Simulation summary

Q: What does HSE06 ΔSCF on r2SCAN+rVV10 geometries give for a surface Zr atom (bonded to 6 O, and to F of the adsorbate; 0.8 Å below the adsorbate-free surface's top heavy atom; one of 2 alike) beside intact adsorbed ClF3 on bare monoclinic-phase ZrO2 (-111) substrate (θ = 0.75 nm⁻²) (remark: its lab check passed, but had no case like this; its calibration, in a metal, may not carry over; at best metastable, as a reacted form is lower; less sure for a transition metal in a compound)?
A: The Zr 3d5/2 binding energy (referenced to the vacuum level of the adsorbate-free surface, calibrated to one measured line) is 186.73 eV.